DFT results

* amorphous InGaZnO4 of low density (5.24 g/cm³), O atom (bonded to 2 In and 2 Zn; to 2 In and 1 Zn without the defect; 3.28 Å from the defect) at an O vacancy holding two H (charge +2; as one H on metal and a hydroxyl; the missing O was bonded to 2 In and 2 Zn; nearest metals Zn at 1.9 Å, Zn at 2.0 Å, In at 2.3 Å, In at 2.7 Å and Ga at 3.5 Å): LAK on r²SCAN geometries (remark: such values missed their lab check; a learned potential made the glass) electric quadrupole coupling constant C_Q of the O-17 nucleus -1.80 MHz